Calculated properties

compound, case, theory, remark, enthalpy at 298 K relative to the separated reactants [kJ/mol]
product complex in the AlH(CH₂)(CH₃) + NH₃ abstraction channel of the gas-phase AlH(CH₃)₂ + NH₂ reaction, doublet spin state, PBE0-D3(BJ)//ωB97X-D3(BJ), not checked against measurements, -136.1
the reactant complex of the gas-phase protolysis Pt(CH3)2(cod) + HCOOH → Pt(HCOO)(CH3)(cod) + CH4, "singlet; cod: 1,5-cyclooctadiene", PBE0-D3(BJ)//ωB97X-D3(BJ), not checked against measurements, -35.6